Calculated properties

With r²SCAN+rVV10, we obtain for ZrO2 in space group Pca2₁ (No. 29) ((111) film, -1% biaxial strain, homogeneous switching with exchange of the polar and spacer layers) an average displacement of the anions with respect to the cations of 0.593 angstrom and an effective charge per anion over the polarization reversal path of -1.97 e.
With r²SCAN+rVV10, we obtain for Pca2₁ Hf0.5Zr0.5O2 with 3.12% Ca on cation sites, compensated by vacancies on 1.56% of O sites (Zr16Hf15CaO63 SQS (one configuration), (001) film strained biaxially by +2%, collective polarization reversal, anions crossing the cation planes, Pbcm-mediated) an average displacement of the anions with respect to the cations of 0.728 angstrom and an effective charge per anion over the polarization reversal path of -2.07 e.
With r²SCAN+rVV10, we obtain for Pca2₁ ZrO2 with 3.12% Ca on cation sites, compensated by vacancies on 1.56% of O sites (Zr31CaO63 SQS (one configuration), (001) film strained biaxially by +1%, collective polarization reversal, anions crossing the cation planes, Pbcm-mediated) an average displacement of the anions with respect to the cations of 0.716 angstrom and an effective charge per anion over the polarization reversal path of -2.03 e.
With r²SCAN+rVV10, we obtain for Pca2₁ ZrO2 with 6.25% Nd on cation sites, compensated by vacancies on 1.56% of O sites (zero stress, single Zr30Nd2O63 SQS, homogeneous polarization switching via Pbcm, O ions crossing the cation planes) an average displacement of the anions with respect to the cations of 0.710 angstrom and an effective charge per anion over the polarization reversal path of -2.02 e.
Calculations on Pca2₁ Hf0.5Zr0.5O2 with 6.25% Sc on cation sites, compensated by vacancies on 1.56% of O sites (uniform switching with polar-spacer interchange, (111) film, ε_biax = +1%, one quasirandom Hf15Zr15Sc2O63 cell) with r²SCAN+rVV10 yield an average displacement of the anions with respect to the cations of 0.521 angstrom and an effective charge per anion over the polarization reversal path of -1.96 e.
Calculations on polar Pca2₁ Hf0.5Zr0.5O2 with cation-site Ga and anion-site F fractions of 6.25% and 3.12% respectively (zero stress, single Hf15Zr15Ga2O62F2 SQS, homogeneous polarization switching via Pbcm, O ions crossing the cation planes) with r²SCAN+rVV10 yield an average displacement of the anions with respect to the cations of 0.752 angstrom and an effective charge per anion over the polarization reversal path of -1.96 e.
Calculations on Pca2₁ Hf0.5Zr0.5O2 with 3.12% Sr on cation sites, compensated by vacancies on 1.56% of O sites (stress-free cell, one SQS of composition Zr16Hf15SrO63, uniform +P to -P reversal, polar ↔ spacer layers) with r²SCAN+rVV10 yield an average displacement of the anions with respect to the cations of 0.534 angstrom and an effective charge per anion over the polarization reversal path of -1.96 e.
With r²SCAN+rVV10, we obtain for Pca2₁ HfO2 with 6.25% Ni on cation sites, compensated by vacancies on 3.12% of O sites (zero stress, single Hf30Ni2O62 SQS, homogeneous polarization switching via Pbcm, O ions crossing the cation planes) an average displacement of the anions with respect to the cations of 0.741 angstrom and an effective charge per anion over the polarization reversal path of -2.00 e.
With r²SCAN+rVV10, we obtain for polar orthorhombic (Pca2_1) ZrO2, Gd on 3.12% of cation sites, Ga on 3.12% of cation sites, compensating O vacancies on 1.56% of O sites (zero stress, single Zr30GdGaO63 SQS, homogeneous polarization switching via Pbcm, O ions crossing the cation planes) an average displacement of the anions with respect to the cations of 0.733 angstrom and an effective charge per anion over the polarization reversal path of -2.01 e.
With r²SCAN+rVV10, we obtain for Pca2₁ Hf0.5Zr0.5O2 with 6.25% Y on cation sites, compensated by vacancies on 1.56% of O sites (Hf15Zr15Y2O63 SQS (one configuration), (001) film strained biaxially by -1%, collective polarization reversal, anions crossing the cation planes, Pbcm-mediated) an average displacement of the anions with respect to the cations of 0.703 angstrom and an effective charge per anion over the polarization reversal path of -1.99 e.
Calculations on Pca2₁ HfO2 with 3.12% Ba on cation sites, compensated by vacancies on 1.56% of O sites (zero stress, one Hf31BaO63 SQS supercell, coherent switching path through the t-phase) with r²SCAN+rVV10 yield an average displacement of the anions with respect to the cations of 0.529 angstrom and an effective charge per anion over the polarization reversal path of -1.95 e.
Calculations on the polar Pca2₁ phase of ZrO2 with 3.12 cat.% Al and 3.12 cat.% Ta (zero stress, one Zr30AlTaO64 SQS supercell, coherent switching path through the t-phase) with r²SCAN+rVV10 yield an average displacement of the anions with respect to the cations of 0.543 angstrom and an effective charge per anion over the polarization reversal path of -1.97 e.
With r²SCAN+rVV10, we obtain for polar orthorhombic (Pca21) ZrO2 with V on 12.5% of the cation sites and compensating vacancies on 3.12% of the cation sites (stress-free, one quasi-random Zr27V4O64 cell, uniform polarization reversal with the polar and spacer layers swapping roles) an average displacement of the anions with respect to the cations of 0.460 angstrom and an effective charge per anion over the polarization reversal path of -1.95 e.
Calculations on the polar Pca2₁ phase of Hf0.5Zr0.5O2 with 6.25 cat.% La and 6.25 cat.% Ta (stress-free cell, one SQS of composition Hf14Zr14La2Ta2O64, uniform +P to -P reversal, polar ↔ spacer layers) with r²SCAN+rVV10 yield an average displacement of the anions with respect to the cations of 0.563 angstrom and an effective charge per anion over the polarization reversal path of -1.96 e.
Calculations on polar o-HfO2 with 6.25% of the cations replaced by Si (stress-free cell, one SQS of composition Hf30Si2O64, uniform +P to -P reversal, polar ↔ spacer layers) with r²SCAN+rVV10 yield an average displacement of the anions with respect to the cations of 0.444 angstrom and an effective charge per anion over the polarization reversal path of -1.92 e.
With r²SCAN+rVV10, we obtain for Ge-doped wurtzite Al0.67Sc0.33N with Ge on 12.5% of cation sites and charge-compensating vacancies on 4.17% of cation sites (stress-free, one Al24Sc16Ge6N48 SQS, homogeneous ferroelectric reversal along the path through the layered-hexagonal nonpolar reference) an average displacement of the anions with respect to the cations of 1.018 angstrom and an effective charge per anion over the polarization reversal path of -3.07 e.
With r²SCAN+rVV10, we obtain for polar o-Hf0.5Zr0.5O2 with 6.25% of the cations replaced by Ge (Hf15Zr15Ge2O64 SQS (one configuration), (001) film strained biaxially by 0%, collective polarization reversal, anions crossing the cation planes, Pbcm-mediated) an average displacement of the anions with respect to the cations of 0.788 angstrom and an effective charge per anion over the polarization reversal path of -2.04 e.
Calculations on polar orthorhombic (Pca2_1) Hf0.5Zr0.5O2, Gd on 12.5% of cation sites, Ti on 6.25% of cation sites, compensating O vacancies on 3.12% of O sites (zero stress, single Hf13Zr13Gd4Ti2O62 SQS, homogeneous polarization switching via Pbcm, O ions crossing the cation planes) with r²SCAN+rVV10 (remark: the polar phase is strongly distorted) yield an average displacement of the anions with respect to the cations of 0.764 angstrom and an effective charge per anion over the polarization reversal path of -2.00 e.
Calculations on polar o-Hf0.5Zr0.5O2 with 12.5% of the cations replaced by Ti (stress-free cell, one SQS of composition Hf14Zr14Ti4O64, uniform +P to -P reversal, polar ↔ spacer layers) with r²SCAN+rVV10 yield an average displacement of the anions with respect to the cations of 0.549 angstrom and an effective charge per anion over the polarization reversal path of -1.96 e.
Calculations on polar orthorhombic Hf0.75Zr0.25O2 (S.G. 29, Pca21), 1.56% O site vacancies, uncompensated (zero stress, single Hf24Zr8O63 SQS, homogeneous polarization switching via Pbcm, O ions crossing the cation planes) with r²SCAN+rVV10 yield an average displacement of the anions with respect to the cations of 0.691 angstrom and an effective charge per anion over the polarization reversal path of -2.04 e.
Calculations on polar orthorhombic (Pca2_1) ZrO2, Y on 12.5% of cation sites, Ti on 6.25% of cation sites, compensating O vacancies on 3.12% of O sites (zero stress, single Zr26Y4Ti2O62 SQS, homogeneous polarization switching via Pbcm, O ions crossing the cation planes) with r²SCAN+rVV10 (remark: the polar phase is strongly distorted) yield an average displacement of the anions with respect to the cations of 0.779 angstrom and an effective charge per anion over the polarization reversal path of -1.99 e.
With r²SCAN+rVV10, we obtain for polar orthorhombic (Pca21) Hf0.5Zr0.5O2 with Ti on 6.25% of the cation sites ((001) film at -3% biaxial strain, one quasi-random Hf15Zr15Ti2O64 cell, uniform polarization reversal with the polar and spacer layers swapping roles) an average displacement of the anions with respect to the cations of 0.628 angstrom and an effective charge per anion over the polarization reversal path of -2.07 e.
With r²SCAN+rVV10, we obtain for Y-substituted polar orthorhombic Hf0.5Zr0.5O2 with Y on 6.25% of cation sites, having compensating vacancies on 1.56% and uncompensated vacancies on 1.56% of its O sites (stress-free cell, one SQS of composition Hf15Zr15Y2O62, uniform +P to -P reversal, polar ↔ spacer layers) (remark: an electronic state is unsure) an average displacement of the anions with respect to the cations of 0.539 angstrom and an effective charge per anion over the polarization reversal path of -1.83 e.
With r²SCAN+rVV10, we obtain for polar orthorhombic (Pca21) HfO2 with Al on 12.5% of the cation sites and compensating vacancies on 3.12% of the O sites, with the dopants filling adjacent cation planes in turn, normal to the polar phase's b axis (no applied stress, Hf28Al4O62 supercell, polarization reversed uniformly by way of the tetragonal phase) (remark: the tetragonal structure is distorted) an average displacement of the anions with respect to the cations of 0.454 angstrom and an effective charge per anion over the polarization reversal path of -1.95 e.
With r²SCAN+rVV10, we obtain for the polar Pca2₁ phase of HfO2 with 12.5 cat.% Al and 12.5 cat.% Ta (stress-free cell, one SQS of composition Hf24Al4Ta4O64, uniform +P to -P reversal, polar ↔ spacer layers) an average displacement of the anions with respect to the cations of 0.393 angstrom and an effective charge per anion over the polarization reversal path of -1.90 e.
With r²SCAN+rVV10, we obtain for Pca2₁ Hf0.5Zr0.5O2 with 18.8% Bi on cation sites, compensated by vacancies on 4.69% of O sites (zero stress, single Hf13Zr13Bi6O61 SQS, homogeneous polarization switching via Pbcm, O ions crossing the cation planes) an average displacement of the anions with respect to the cations of 0.669 angstrom and an effective charge per anion over the polarization reversal path of -2.08 e.
With r²SCAN+rVV10, we obtain for Pca2₁ ZrO2 with 3.12% Sr on cation sites, compensated by vacancies on 1.56% of O sites ((001) thin film, in-plane biaxial strain -1%, one Zr31SrO63 quasirandom supercell, homogeneous ferroelectric switching with the path passing through the tetragonal polymorph) an average displacement of the anions with respect to the cations of 0.541 angstrom and an effective charge per anion over the polarization reversal path of -2.02 e.
Calculations on polar orthorhombic (Pca2_1) HfO2, Al on 3.12% of cation sites, Gd on 3.12% of cation sites, compensating O vacancies on 1.56% of O sites (stress-free cell, one SQS of composition Hf30AlGdO63, uniform +P to -P reversal, polar ↔ spacer layers) with r²SCAN+rVV10 yield an average displacement of the anions with respect to the cations of 0.520 angstrom and an effective charge per anion over the polarization reversal path of -1.93 e.
With r²SCAN+rVV10, we obtain for polar o-Hf0.5Zr0.5O2 with 9.38% of the cations replaced by Ti (zero stress, single Zr15Hf14Ti3O64 SQS, homogeneous polarization switching via Pbcm, O ions crossing the cation planes) an average displacement of the anions with respect to the cations of 0.725 angstrom and an effective charge per anion over the polarization reversal path of -2.04 e.
Calculations on polar o-HfO2 with 6.25% of the cations replaced by Ti (uniform switching with polar-spacer interchange, (001) film, ε_biax = -3%, one quasirandom Hf30Ti2O64 cell) with r²SCAN+rVV10 yield an average displacement of the anions with respect to the cations of 0.622 angstrom and an effective charge per anion over the polarization reversal path of -2.06 e.
With r²SCAN+rVV10, we obtain for polar orthorhombic (Pca21) ZrO2 with Mg on 6.25% of the cation sites and compensating vacancies on 3.12% of the O sites (stress-free, one quasi-random Zr30Mg2O62 cell, uniform polarization reversal with oxygen crossing the cation planes, through Pbcm) an average displacement of the anions with respect to the cations of 0.781 angstrom and an effective charge per anion over the polarization reversal path of -2.00 e.
With r²SCAN+rVV10, we obtain for HfO2 in space group Pca2₁ (No. 29) ((011) film, ε_biax = +1%, homogeneous ferroelectric switching, oxygen-crossing path, Pbcm intermediate structure) an average displacement of the anions with respect to the cations of 0.707 angstrom and an effective charge per anion over the polarization reversal path of -2.05 e.